{"compound": "4H-silicon carbide", "system": "Mg_C, 4H polytype, quasi-cubic (k) C site, neutral, Mg relaxed off the site, like an interstitial beside a vacancy, averaged over directions", "method": "HSE06 (partly with r²SCAN force constants) + T-matrix and Boltzmann transport", "remark": "the same calculation in r2SCAN missed its lab check; from a small supercell, whose images affect the defect strongly", "lattice thermal conductivity (LTC) with 1 × 10^17 defects/cm^3 at room temperature [W m⁻¹ K⁻¹]": 469, "lattice thermal conductivity at room temperature for a defect concentration of 1 × 10¹⁸ cm⁻³ [W m⁻¹ K⁻¹]": 449, "κ_lat(300 K) at a defect concentration of 1×10¹⁹ cm⁻³ [W m⁻¹ K⁻¹]": 341, "300 K lattice thermal conductivity at a defect density of 1E20 cm-3 [W m⁻¹ K⁻¹]": 168}